With DFT-LDA, we obtain for Sb₃GaSe₂S₂Te₂ in Cm (remark: doubtful: it includes the strain energy of another functional's geometry) an enthalpy of mixing ΔH_mix from the Cm end members Sb₃GaSe₄Te₂ and Sb₃GaS₄Te₂ of -3.374 meV/atom.
With DFT (r2SCAN), we obtain for V₆AlSn in Pm-3 a ΔHf of -0.12 eV per atom.
Calculations on InAl₂As₃ in Imm2 (under 2 GPa) with GFN1-xTB (tight binding) yield an average volume per atom of 22.1 Å³ per atom.
With hybrid DFT (HSE06), we obtain for MgHgTe2 in Pmn21 (at 4 GPa) (remark: doubtful: two programs disagree under PBEsol) a calculated VBM–CBM gap of 1.61 eV.
With DFT (r2SCAN), we obtain for Mg₃Y₃PdSi₂ in P-62m a density ρ of 4.311 g cm⁻³, a mean nearest-neighbour distance of 2.858 Å, a unit cell dimension a of 7.251 Å, a unit-cell parameter c of 4.248 Å and a ⟨dNN⟩ (Pd site, 9-fold coordination) of 2.846 Å.
With hybrid DFT (HSE06), we obtain for Ag₆Au₂Te₃Se in R3 a harmonic mean of the directional hole effective masses of 0.832 m_0 and an enthalpy of mixing ΔH_mix from the R32 end members Ag₃AuSe₂ and Ag₃AuTe₂ of 0.867 meV/atom.
Calculations on Li₂NaTaS₄ in P-42m with DFT-LDA yield an average volume per atom of 29.3 Å³ per atom.
With DFT (PBEsol), we obtain for TiNbRh2Pt2Zn2 in C222 a softest optical mode frequency at q = 0 (negative if unstable) of 89.77 1/cm.
With r2SCAN+rVV10+SOC, we obtain for MgGeS2 in P63mc an average electron effective mass of 0.41 m_0.
Calculations on Ca₃Sc₄O₉ in R3 with rigid-ion Morse (force field) yield a bulk modulus B of 149 GPa.
Calculations on TaTiSiC₃ in P3m1 with vdW-DF2 yield an average volume per atom of 13.3 Å³ per atom.
Calculations on Cs₂Rb₆Te₃Se in Fmm2 with N12 yield an average electron effective mass of 0.32 m_0.
Calculations on TiPtSi in F-43m with DD-RSH-CAM yield a calculated VBM–CBM gap of 1.53 eV.
Calculations on SrPbHf₂O₆ in Imm2 with RS-DDH+SOC yield a calculated VBM–CBM gap of 4.65 eV.
Calculations on ScGaAlN₃ in P3m1 (-1% [1-100] uniaxial strain) with DFT (PBEsol) yield an E(ε) − E(0) of 1.230 meV/atom and a longitudinal stress in uniaxial tension (+) or compression (−) of -3.970 GPa.
Calculations on ordered Sn₀.₅Ge₀.₅S₂ in P-42c (fixed SnGeSe₄ cell) with PBEsol0 yield a calculated VBM–CBM gap of 2.83 eV.
With r2SCAN+rVV10, we obtain for TaOsP in P-62m a calculated VBM–CBM gap of 0.00 eV.
Calculations on GaSc₂In₃N₆ in P3m1 with hybrid DFT (HSE06) yield an average volume per atom of 11.6 Å³ per atom.
With DFT (PBEsol), we obtain for NbVMn₂ in Cmmm (remark: doubtful: it relaxed to a cell whose proportions differ from the given one's by over 8%) a N(E) within ~0.4 eV of EF of 0.557 states/eV per atom.
With DFT (PBEsol), we obtain for PtNiSi₄ in R-3m a ΔHf of -0.45 eV per atom.
Calculations on Ba₃SrAg₄Se₆ in Cm with DFT-LDA (remark: doubtful: it includes the strain energy of another functional's geometry) yield a ΔHf of -1.19 eV per atom.
Calculations on TaV₂Si₆ in C222 with DFT (r2SCAN) (remark: without LO-TO splitting) yield a top zone-centre optical mode of 442 1/cm.
Calculations on CaPtAl in P4/nmm with DFT-LDA yield a N(E) within ~0.2 eV of EF of 0.517 states/eV per atom.
With PET-OMat-S (machine-learned potential), we obtain for MgZrRuAu in P4mm a polycrystalline shear modulus in the Voigt-Reuss-Hill approximation of 44.27 GPa, a VRH Young's modulus of 117.6 GPa, a C11 of 172.6 GPa, a C12 of 93.23 GPa, a C13 of 95.67 GPa and a C33 of 126.8 GPa.